DFT results

1. ordered Dy2Te0.5Se2.5 (Fdd2, no. 43): HSE06 (remark: 4f levels left out) theoretical minimum direct energy gap 1.71 eV, theoretical band gap including spin-orbit coupling 1.55 eV
2. La6SnTe7 (P-1, no. 2): HSE06 theoretical minimum direct energy gap 0.83 eV
3. Ta6Ir2Pt5Sn7 (C2, no. 5): r²SCAN theoretical minimum direct energy gap 1.27 eV
4. CuBeAlO3 (R-3m): HSE06 theoretical minimum direct energy gap 3.70 eV